We ran scalar-relativistic r2SCAN on an isolated neutral Ge–Zr atom pair (lowest-lying state found, unrestricted orbitals) and found that its excess of α over β electrons at an interatomic distance of 0.3 Å is 0.00, its excess of α over β electrons at an interatomic distance of 0.35 Å is 0.00, its excess of α over β electrons at an interatomic distance of 0.4 Å is 0.00, its excess of α over β electrons at an interatomic distance of 0.45 Å is 0.00, its excess of α over β electrons at an interatomic distance of 0.5 Å is 0.00 and its excess of α over β electrons at an interatomic distance of 0.6 Å is 2. We ran scalar-relativistic r2SCAN on an isolated neutral Sn–Te atom pair (lowest-lying state found, unrestricted orbitals) (remark: spin-contaminated, so the true ground state's may differ) and found that its excess of α over β electrons at an interatomic distance of 0.6 Å is 2. We ran scalar-relativistic ωB97M-V on an isolated pair of neutral Si and Ge atoms (lowest electronic state found, spin-unrestricted) (remark: unlike r2SCAN's) and found that its excess of α over β electrons at an interatomic distance of 0.4 Å is 0.00. When an isolated pair of neutral Ca and Ta atoms (lowest electronic state found, spin-unrestricted) is calculated with scalar-relativistic MP2 (remark: unlike r2SCAN's), the excess of α over β electrons at an interatomic distance of 1.6 Å is 1, the excess of α over β electrons at an interatomic distance of 1.8 Å is 1 and the excess of α over β electrons at an interatomic distance of 2 Å is 1. When an isolated neutral S–Sc atom pair (lowest-lying state found, unrestricted orbitals) is calculated with scalar-relativistic r2SCAN, the excess of α over β electrons at an interatomic distance of 1 Å is 3, the excess of α over β electrons at an interatomic distance of 1.1 Å is 1, the excess of α over β electrons at an interatomic distance of 1.2 Å is 3, the excess of α over β electrons at an interatomic distance of 1.3 Å is 1, the excess of α over β electrons at an interatomic distance of 1.4 Å is 1 and the excess of α over β electrons at an interatomic distance of 1.5 Å is 1. When an isolated pair of neutral Be and Pd atoms (lowest electronic state found, spin-unrestricted) is calculated with scalar-relativistic ωB97M-V (remark: unlike r2SCAN's), the excess of α over β electrons at an interatomic distance of 0.2 Å is 0.00. When an isolated neutral F–Rh atom pair (lowest-lying state found, unrestricted orbitals) is calculated with scalar-relativistic r2SCAN, the excess of α over β electrons at an interatomic distance of 1.1 Å is 2, the excess of α over β electrons at an interatomic distance of 1.2 Å is 2, the excess of α over β electrons at an interatomic distance of 1.3 Å is 2, the excess of α over β electrons at an interatomic distance of 1.4 Å is 2, the excess of α over β electrons at an interatomic distance of 1.5 Å is 2 and the excess of α over β electrons at an interatomic distance of 1.6 Å is 2. We ran scalar-relativistic MP2 on an isolated neutral Y–In atom pair (lowest-lying state found, unrestricted orbitals) (remark: unlike r2SCAN's) and found that its excess of α over β electrons at an interatomic distance of 0.4 Å is 0.00, its excess of α over β electrons at an interatomic distance of 0.45 Å is 4, its excess of α over β electrons at an interatomic distance of 0.8 Å is 0.00, its excess of α over β electrons at an interatomic distance of 0.9 Å is 0.00, its excess of α over β electrons at an interatomic distance of 1.3 Å is 0.00 and its excess of α over β electrons at an interatomic distance of 1.4 Å is 0.00. We ran scalar-relativistic r2SCAN on an isolated neutral Ne–Si atom pair (lowest-lying state found, unrestricted orbitals) and found that its excess of α over β electrons at an interatomic distance of 1.4 Å is 2, its excess of α over β electrons at an interatomic distance of 1.5 Å is 2, its excess of α over β electrons at an interatomic distance of 1.6 Å is 2, its excess of α over β electrons at an interatomic distance of 1.8 Å is 2, its excess of α over β electrons at an interatomic distance of 2 Å is 2 and its excess of α over β electrons at an interatomic distance of 2.2 Å is 2. We ran scalar-relativistic r2SCAN on an isolated pair of neutral Ni and Pt atoms (lowest electronic state found, spin-unrestricted) and found that its excess of α over β electrons at an interatomic distance of 0.8 Å is 0.00, its excess of α over β electrons at an interatomic distance of 0.9 Å is 0.00, its excess of α over β electrons at an interatomic distance of 1 Å is 0.00, its excess of α over β electrons at an interatomic distance of 1.1 Å is 2, its excess of α over β electrons at an interatomic distance of 1.2 Å is 2 and its excess of α over β electrons at an interatomic distance of 1.3 Å is 2.